{"formula": "underdense amorphous InGaZnO4 of density 5.24 g/cm³", "case": "O atom (bonded to 1 In and 2 Ga; 3.13 Å from the defect) at an O vacancy holding two H (charge +2; as one H on metal and a hydroxyl; the missing O was bonded to 2 In and 2 Zn; nearest metals In at 2.0 Å, In at 2.2 Å, Zn at 2.2 Å, Zn at 2.3 Å and Ga at 3.4 Å)", "xc": "DFT (r2SCAN)", "remark": "such values missed their lab check; a learned potential made the glass", "electric quadrupole coupling constant C_Q of the O-17 nucleus [MHz]": 5.08, "asymmetry parameter η of the electric field gradient tensor": 0.33}